Calculated properties

HfTa [P4/nmm, No. 129] by r²SCAN => theoretical density 14.80 g/cc, atomization energy per atom 7.06 eV per atom, electronic density of states at the Fermi level N(EF) 1.452 per eV per atom
Cr8MnNi3 [C2/m, No. 12] by r²SCAN => theoretical density 7.21 g/cc, E_compound − E_competing phases 78 meV per atom, atomization energy per atom 3.75 eV per atom, electronic density of states at the Fermi level N(EF) 0.37 per eV per atom
Ni2Pd3Se5Te5 [Pca2_1, No. 29] by r²SCAN+rVV10 => theoretical density 7.73 g/cc, E_compound − E_competing phases 71 meV per atom, atomization energy per atom 3.55 eV per atom, electronic density of states at the Fermi level N(EF) 0.50 per eV per atom
Mn3Fe3Si2 [R3m] by r²SCAN => theoretical density 6.77 g/cc, E_compound − E_competing phases 73 meV per atom, atomization energy per atom 4.32 eV per atom, electronic density of states at the Fermi level N(EF) 0.50 per eV per atom
AsGe3NiPd3 [Pm, No. 6] by r²SCAN => theoretical density 8.88 g/cc, E_compound − E_competing phases 57 meV per atom, atomization energy per atom 4.27 eV per atom, electronic density of states at the Fermi level N(EF) 0.32 per eV per atom
MoN24Ta3W12 [P-31m, No. 162] by r²SCAN => theoretical density 11.94 g/cc, E_compound − E_competing phases -7 meV per atom, atomization energy per atom 6.71 eV per atom, electronic density of states at the Fermi level N(EF) 0.14 per eV per atom
Bi6NaSr [Fm-3m, No. 225] by r²SCAN+rVV10 => theoretical density 9.24 g/cc, E_compound − E_competing phases 58 meV per atom, atomization energy per atom 2.61 eV per atom, electronic density of states at the Fermi level N(EF) 0.52 per eV per atom
Cu2Ga2STe3 [C2, No. 5] by r²SCAN+rVV10 => theoretical density 5.76 g/cc, E_compound − E_competing phases 29 meV per atom, atomization energy per atom 3.50 eV per atom
PdPtSe2 [P4_2/mmc, No. 131] by r²SCAN => theoretical density 8.76 g/cc, atomization energy per atom 4.08 eV per atom, electronic density of states at the Fermi level N(EF) 0.10 per eV per atom
BaAlSi [P4/nmm] by r²SCAN => theoretical density 3.52 g/cc, atomization energy per atom 3.82 eV per atom, electronic density of states at the Fermi level N(EF) 0.376 per eV per atom
Co3Pt [P2/m, No. 10] by r²SCAN => theoretical density 12.66 g/cc, atomization energy per atom 4.99 eV per atom, electronic density of states at the Fermi level N(EF) 0.838 per eV per atom
S5Sc3Tl [C2/m, No. 12] by r²SCAN+rVV10 => theoretical density 4.09 g/cc, E_compound − E_competing phases 3 meV per atom, atomization energy per atom 5.32 eV per atom
Co2HfTa3 [Fmm2, No. 42] by r²SCAN => theoretical density 14.73 g/cc, E_compound − E_competing phases 69 meV per atom, atomization energy per atom 6.77 eV per atom
BaSSeSn [P2_1/c, No. 14] by r²SCAN+rVV10 => theoretical density 5.10 g/cc, E_compound − E_competing phases -3 meV per atom, atomization energy per atom 4.35 eV per atom
Lu15W8MoO48 [P1] by r²SCAN => theoretical density 9.62 g/cc, E_compound − E_competing phases 14 meV per atom, atomization energy per atom 6.96 eV per atom, electronic density of states at the Fermi level N(EF) 0.00 per eV per atom
AlSbSe2Zn2 [C222, No. 21] by r²SCAN => theoretical density 4.84 g/cc, E_compound − E_competing phases 49 meV per atom, atomization energy per atom 2.96 eV per atom